DFT results

compound, symmetry, case, method, result
(100)-oriented Fe2Pt3 surface, Fdd2, 6.9 Å thick, DFT (LDA), average DOS within approximately ±0.2 eV of the Fermi level 1.062 states/eV per atom; spin polarisation near the Fermi level -59.51 %; maximum site-projected spin moment 3.075 μ_B
(100)-oriented TiCoGeSi surface, Pmn21, 7.6 Å thick, DFT-r2SCAN, electron work function 4.54 eV